Task: estimate the G0W0@ωB97X-D3(BJ)//ωB97X-D3(BJ) result for gaseous NC4H8 (name: the neutral radical of the pyrrolidino ligand) (remark: not checked against measurements).
Answer: binding energy of occupied level 13 (counted from the highest, with levels of like energy grouped) 18.7 eV, binding energy of occupied level 14 (counted from the highest, with levels of like energy grouped) 19.1 eV, binding energy of occupied level 15 (counted from the highest, with levels of like energy grouped) 19.6 eV, binding energy of occupied level 16 (counted from the highest, with levels of like energy grouped) 19.7 eV, binding energy of occupied level 17 (counted from the highest, with levels of like energy grouped) 23.4 eV and binding energy of occupied level 18 (counted from the highest, with levels of like energy grouped) 24.1 eV

Task: estimate the ωB97M-V/SMD//B3LYP-D4 result for the B-O hydrolysis step in the dissolution of borosilicate glass by liquid water (cluster model B(OH)$_2$-OSi(OH)$_3$) (6 additional explicit water molecules, pure water, associative mechanism) (remark: this method missed its lab check).
Answer: gas-phase electronic part of the Gibbs energy barrier at 25 °C -4.6 kJ/mol, continuum solvation part of the Gibbs energy barrier at 25 °C -15.8 kJ/mol, zero-point part of the Gibbs energy barrier at 25 °C 4.0 kJ/mol, thermal enthalpy part of the Gibbs energy barrier at 25 °C -6.8 kJ/mol and entropic (-TΔS) part of the Gibbs energy barrier at 25 °C 64.9 kJ/mol

Task: estimate the LAK on r2SCAN geometries result for a Zn atom (bonded to 4 O; 3.95 Å from the defect) at interstitial H (charge -1; as H on metal; nearest metals In at 1.9 Å, In at 2.0 Å, Zn at 2.3 Å, Zn at 2.8 Å and In at 3.2 Å) in amorphous In-Ga-Zn oxide (In:Ga:Zn = 3:1:2) (remark: such values missed their lab check; a learned potential made the glass; usually not the lowest form at this charge).
Answer: quadrupole coupling C_Q of ⁶⁷Zn -27.9 MHz

Q: What does r2SCAN meta-GGA give for the (B$_{\mathrm{Ga}}$–Ca$_{\mathrm{Ga}}$) defect complex in GaN (charge 0, Cs symmetry, local vibrational mode: the 5th highest of 9, mostly of atoms other than the defect's B, in a phonon gap) (remark: its lab check passed, but had no case like this)?
A: The harmonic wavenumber is 503 cm-1.

Task: estimate the HISS result for a N$_{\mathrm{O}}$ center in rutile SnO$_2$ (space group P4$_2$/mnm) (net magnetization 1 μB (q = +4), 2 μB (q = +3), metastable geometry for q = +4) (remark: it has rearranged away from the named sites; the same atoms are lower as another defect; one charge is never the lowest (negative U); an unsure charge correction; one vibration describes it poorly; from an extrapolated curve; such barriers missed their lab check, and real ones can be far lower).
Answer: Marcus capture barrier (electron capture at charge +4) 0.11 eV and Marcus capture barrier (hole capture at charge +3) 0.39 eV

Q: What does r2SCAN+rVV10 give for the band of the Si-Ge stretch of GeH3 bonded to Si (mixed with the motion of the slab's own bonds; one mode per cell) at the reacting site after the step GeH4(g) → GeH3* + H* (at the two atoms of one dimer (bare Si and bare Si)) on clean Si(001)-2×1 (2.4 nm² cell) (remark: the product may have lower forms)?
A: The harmonic wavenumber is 417 cm-1 and the harmonic wavenumber with D in place of H is 395 cm-1.

Task: estimate the harmonic transition-state theory on r2SCAN+rVV10//rev-vdW-DF2 result for the formation of 2 NH$_2$* from N$_2$H$_4$* on Mo(110) with acac preadsorbed at an areal density of 2.3 nm⁻² (1.75 nm² cell, acac: acetylacetonate) (remark: the same calculation in rev-vdW-DF2 missed its lab check on clean surfaces' barriers; the layer has a lower arrangement that the search missed).
Answer: log10 of the forward rate constant in s⁻¹ (200 °C) 9.0, log10 of the forward rate constant in s⁻¹ (300 °C) 9.8 and log10 of the forward rate constant in s⁻¹ (400 °C) 10.4

Task: estimate the HISS result for a near-interface oxygen vacancy at SiO$_2$/4H-SiC(1$\bar{1}$00) (a-SiO$_2$ side, 5.5 Å from interface 1, site with 2 Si nearest neighbors) (remark: one site in one model; a metastable level in HSE06; the same calculation in HSE06 missed its lab check).
Answer: transition level above valence band of 4H-SiC (+2/+1) 1.15 eV and transition level above valence band of 4H-SiC (+1/0) 0.62 eV